Simulation summary

| crystal | case | method | remark | co-adsorption energy of the two reactant molecules (negative if bound) [eV] | reaction energy from separated reactants to separated products at the most favorable site found [eV] |
|---|---|---|---|---|---|
| a-SiO2 with Si-CH3 species at an areal density of 4.1 nm⁻² | etch step (*O)2Si(CH3)2 + HF(g) + H2O(g) → (*O)2SiF(CH3) + CH4(g) + H2O(g) (HF replacing CH3, with H2O as the proton's relay), attack on the 1.85 Å bond of the Si with pre-reaction bonds to O (1.64, 1.65 Å) and C (1.84, 1.85 Å), in a cell of 1.45 nm² | r²SCAN+rVV10 | not checked against measurements; one patch of a glass that a learned potential made; one site of one small amorphous model | -1.03 | -2.34 |